Compound & Space group & System & Theory & Remark & Result \\
\hline
thortveitite-type In2Si2O7 & - & substitutional tungsten impurity at the indium site, 1 in 6 & HSE06 & - & cell parameter a 6.633 Å; lattice parameter b 8.654 Å; length of lattice vector c 4.678 Å; average bond length at the dopant site (6 nearest neighbors) 2.125 Å; relative change in mean atomic volume -0.543 % \\
Si2SSe3 & Cm & As substituting for Se (site 3 of 3), 1 in 18 & HSE06+D3 & - & cell parameter a 11.97 Å; lattice parameter b 5.773 Å; length of lattice vector c 5.738 Å; average bond length at the dopant site (2 nearest neighbors) 2.351 Å; relative change in mean atomic volume -0.320 % \\
(11-20) Mg2Y3In surface & P-3m1 & 10.6 Å film & PBEsol & - & density of electronic states g(E) within roughly 0.2 eV on either side of the Fermi level 1.146 states/eV per atom \\
Rh5Sn3 & Cmmm & Sb substituting for Sn (8-fold site), 1 in 12 & r2SCAN & - & substitution energy E_sub 0.10 eV \\
(110) Mg5NiZn4 surface & P4/mmm & 6.7 Å film & r2SCAN & doubtful: the cells may differ in a second way, such as a distortion that only some of them made, so their differences needn't come from the stated change & electron work function 4.08 eV \\
Mn2Ir2Co2GaSi & P-4m2 & substitutional aluminum impurity at the gallium site, 1 in 4 & r2SCAN & - & density of electronic states g(E) within roughly 0.4 eV on either side of the Fermi level 0.381 states/eV per atom; spin polarisation of the electronic states near the Fermi level 57.99 %; total spin magnetic moment of the cell 36.47 μ_B; maximum spin magnetic moment on a single atom 3.501 μ_B \\
NiCN2 & Cmcm & - & B3LYP & - & computed largest spacing between adjacent energy levels near the Fermi level 3.190 eV; computed ε(lowest unoccupied) − ε(highest occupied) 3.190 eV; maximum spin magnetic moment on a single atom 1.552 μ_B \\
BaCo2Si2 & - & (101) film, about 11 Å thick (on the ordered crystal's own axes), with Ge for the outermost Si & r2SCAN & - & density of electronic states g(E) within roughly 0.2 eV on either side of the Fermi level 0.410 states/eV per atom; spin polarisation of the electronic states near the Fermi level -1.74 %; maximum spin magnetic moment on a single atom 1.163 μ_B \\
A15 Mo3Ge & Pm-3n & substitutional niobium impurity at the germanium site, 1 in 8 & r2SCAN+SOC & doubtful: it includes the strain energy of another functional's geometry & substitution energy E_sub 1.24 eV \\
CaLa6Te8 & I4/mmm & neutral hydrogen at an interstitial site, 30-atom cell, from the pure elements & r2SCAN+SOC & doubtful: it includes the strain energy of another functional's geometry & defect formation energy -0.02 eV \\
LaSbO4 & C2/c & - & HSE06 & - & computed bandgap energy 4.27 eV \\
FePd3 & P63/mmc & substitutional ruthenium impurity at the iron site, 1 in 6 & r2SCAN & - & substitution energy E_sub 1.12 eV \\
Sn4GeSSe9 & Cm & sheet, 1 layer & r2SCAN+D3(BJ) & - & energy of cleavage 0.31 J m-2 \\
TiHf2NbC4 & P2/m & neutral vacancy on the hafnium sublattice (site 2 of 2), 32-atom cell, from the pure elements & HSE06 & doubtful: it includes the strain energy of another functional's geometry & defect formation energy 8.31 eV \\
Mg4FeRh5 & P4/mmm & - & HSE06 & - & magnetic moment 0.48 Bohr magnetons per atom \\
LaAt3 & Cmcm & sheet, 1 layer & HSE06+D3(BJ) & doubtful: it includes the strain energy of another functional's geometry & formation energy from the elements -1.64 eV/atom \\